Computed values

Crystal	Space group	System	Theory	Remark	Result
RuGa3	P42/mnm	Si on Ga's site, site 8j at 0.35 0.35 0.27	r2SCAN with HSE06 band edges	further charges may be stable	(+/0) charge transition level above the VBM 0.79 eV; (+/0) charge transition level below the CBM 0.01 eV
AgInxGa1−xSe2 (x = 0.375)	I-42d, #122	random solid solution	r2SCAN+rVV10	-	mixing energy 3.0 meV/atom; regular solution parameter Ω 0.051 eV per shared site; density 5.72 g/cc; excess volume relative to Vegard's law -0.1 %